Simulation summary

Ta((CH3)3CN)(N(CH3)2)3 adsorbed on Si-terminated TaSi2(10-12) / optB88-vdW//rev-vdW-DF2 (remark: the same calculation in rev-vdW-DF2 missed its lab check) / chemisorption or physisorption energy (negative if bound) -2.41 eV / formation energy referenced to solid Ta and gas-phase CH₄, NH₃ and H₂ 4.96 eV
amorphous In2O3, O atom (neighbours In at 2.06 Å (which has 5 O), In at 2.15 Å (6 O), In at 2.17 Å (5 O)), defect-free, quenched sample 4, 1 eV broadening, energy scale calibrated to ZnO's measured peak / LAK with a full core hole on r²SCAN geometries (remark: such values missed their lab check; a learned potential made the glass) / O K-edge onset energy (σ = 0.25 Mb) 530.63 eV / center of gravity of the O K-edge absorption from 528 to 548 eV 538.34 eV / energy of the 1st of 3 peaks in the oxygen K-edge X-ray absorption spectrum 532.7 eV / absorption peak position E_peak at the O K edge (peak 2 of 3) 536.8 eV / E_peak (O K-edge absorption, peak 3 of 3) 541.8 eV
reaction SiHClBr(g) + e⁻ → SiClBr⁺(g) + H⁻(g) + e⁻ / ωB97M-V//ωB97X-D3(BJ) (remark: not checked against measurements) / 0 K thermochemical threshold energy 10.54 eV
short-circuited Ru(0001)/Pca2_1-Hf₀.₅Zr₀.₅O₂(111)/Ru(0001) heterostructure, 6 cation planes thick, ordered alloy, hcp Ru strained to fit the film, abrupt single-domain model, polarization counted from cubic fluorite, with Nb in place of all the outermost cations and 1/2 O added for each outermost cation at its top interface / r²SCAN+rVV10 (remark: not checked against measurements; such voltages were far off in lab checks, mostly with the wrong sign) / (φ_n^top − φ_n^bottom)/e at zero displacement field -0.38 V
formation of NH₂* and HI* from NH₃* and I* on Ni-terminated δ-Ni₂Si(100), axes chosen so that b < a < c / rev-vdW-DF2 (remark: not checked against measurements) / reaction energy relative to isolated adsorbed species, without coadsorbate interactions 1.66 eV
amorphous InGaZnO4, O atom (bonded to 3 In and 1 Ga; 2.98 Å from the defect) at an O vacancy holding one H (charge +1; as H on metal; the missing O was bonded to 1 In, 1 Ga and 1 Zn; nearest metals In at 1.9 Å, Ga at 2.3 Å, Zn at 2.4 Å, In at 2.8 Å and In at 3.4 Å) / r²SCAN (remark: not checked against measurements; a learned potential made the glass; without the cell's charged background, about 0.2 eV higher per unit of positive charge; with the core hole its sign may differ) / initial-state chemical shift of the O 1s binding energy from its mean in the defect-free film 0.24 eV / initial-state oxygen 1s core-electron binding energy minus that of the same atom without the defect 0.23 eV
single gas-phase pair of neutral N atoms, lowest-energy spin-unrestricted solution found / scalar-relativistic r²SCAN / mean-square total spin ⟨S²⟩ at a distance of 0.25 Å 2.00 / mean-square total spin ⟨S²⟩ at a distance of 0.3 Å 2.00 / mean-square total spin ⟨S²⟩ at a distance of 0.35 Å 0.00 / mean-square total spin ⟨S²⟩ at a distance of 0.4 Å 0.00 / mean-square total spin ⟨S²⟩ at a distance of 0.45 Å 0.00 / mean-square total spin ⟨S²⟩ at a distance of 0.5 Å 0.00
amorphous Ga-Zn mixed oxide with a molar Ga-to-Zn ratio of 5:1, O atom (bonded to 3 Ga; 2.67 Å from the defect) at an O vacancy (charge +2; the missing O was bonded to 1 Ga and 2 Zn; nearest metals Ga at 2.3 Å, Zn at 2.9 Å, Ga at 2.9 Å, Zn at 2.9 Å and Ga at 3.3 Å) / r²SCAN (remark: such values missed their lab check; a learned potential made the glass) / ¹⁷O QCC (C_Q) 6.95 MHz / η (EFG) 0.21
rhombohedral Pb₂ZrTiO₆ (space group R3m, no. 160), point defect Ruᵢ / HSE06 (remark: a lower state may be missing; this method missed its lab check on levels) / zero-phonon line for hole capture in charge state +1 2.23 eV / lattice reorganization energy λ (h⁺ capture, initial q = +1) 0.61 eV / average phonon energy for hole capture in charge state +1 52 meV / lower bound on the HR factor for hole capture at charge +1 11.8 / classical energy barrier for hole capture by multiphonon emission at charge +1 1.06 eV / vertical emission energy for radiative hole capture by the +1 state 1.61 eV
clean W(110), reaction C4H10N* → C4H9N + H* at a full inhibitor layer of butylamine (bound by BuNH2 → C4H10N* + ½ H2; 6.1 per nm²), simulation cell cross-section 1.48 nm² / transition-state theory on r²SCAN+rVV10 (remark: this method missed its lab check on layers' densities and losses) / forward Arrhenius activation energy at 250 °C 0.83 eV / log10 of the forward Arrhenius prefactor in s⁻¹ at 250 °C 13.1 / log10(k_f/s⁻¹) at 250 °C 5.1 / log10 of the reverse rate constant in s⁻¹ at 250 °C 7.4 / E_A (Arrhenius) for volatile product desorption at 250 °C 1.35 eV / log10 of the frequency factor for desorption of the gaseous product in s⁻¹ at 250 °C 20.0
(2×1)-O/Mo(110) with 1/2 ML of O at 3-fold sites, reaction AlMe3 → AlMe2* + Me* (dissociative adsorption), periodic surface cell, 1.12 nm² / r²SCAN+rVV10 (remark: this method missed its lab check on barriers; no saddle was found; the barrier from the intact adsorbed state is unknown) / energy barrier measured from the start of the path 0.00 eV
Ti(CH3CH(CH3)O)(CH3C(CH3)O) adsorbed on Si/Ti-terminated C54-TiSi2(131) (axes a < b < c) / RPBE//rev-vdW-DF2 (remark: the same calculation in rev-vdW-DF2 missed its lab check) / formation energy referenced to solid Ti and gas-phase CH₄, H₂O and H₂ 2.18 eV
a-SiO₂ with OH coverage of 4.1 nm⁻², C atom (in a molecule with no bond to the surface; bonded to 2 H, C and S) of intact adsorbed BuSH, coverage = 0.69/nm2 / r²SCAN ΔSCF on r²SCAN+rVV10 geometries (remark: its lab check passed, but had no case like this; one small patch, and a learned potential made the glass; the surface is metastable, as it has a lower form) / C 1s binding energy (referenced to the vacuum level of the adsorbate-free surface, calibrated to one measured line) 291.31 eV
gas-phase dissociation PMe2(SMe)⁻ → PMe(SMe)⁻ + CH3 / ωB97M-V//ωB97X-D3(BJ) (remark: not checked against measurements; the ion is at best metastable) / 0 K dissociation energy 1.31 eV
H-terminated Si₀.₅Ge₀.₅(100)-(2×1) with one H per dimer atom, etch step (*Ge)2(*GeH)Si(OH) + H2O(g) → (*Ge)(*GeH)Si(OH)2 + *GeH (H2O breaking the Si-Ge back bond), 1.22 nm² slab cell, reaction at the Si with starting bonds of 1.66 Å to O and 2.39, 2.39 and 2.46 Å to Ge, of which the 2.39 Å one is cleaved / HSE06-D3(BJ)//r²SCAN+rVV10 with a ωB97M-V cluster correction (remark: r2SCAN+rVV10 missed its lab check on barriers; one random arrangement of the alloy) / barrier height ΔE‡ above the adsorbed pre-reaction complex 1.49 eV / transition-state energy relative to the separated reactants 1.01 eV / reverse barrier height 1.36 eV
bare Cu(111), tricarbonyl(trimethylenemethane)ruthenium adsorbed on a full inhibitor layer of butylamine (bound by BuNH2 → C4H10N* + ½ H2; 6.1 per nm²), 1.48 nm² cell / r²SCAN+rVV10 / smallest separation between an O atom of the molecule and an H atom of an inhibitor 2.73 angstrom / precursor Ru height relative to the top of the undisturbed layer (highest heavy atom) 4.0 angstrom / net Bader charge of the adsorbed molecule -0.01 e